Simulation summary

r²SCAN+U predicts that NaCo2F5 [No. 63] has a shear elastic modulus of 23.3 GPa, a Young's modulus of 63.3 GPa, a Poisson's ratio ν of 0.36, a ρ of 3.82 g/cm3, an inverse volume compressibility of 73.5 GPa and an A^U of 0.54.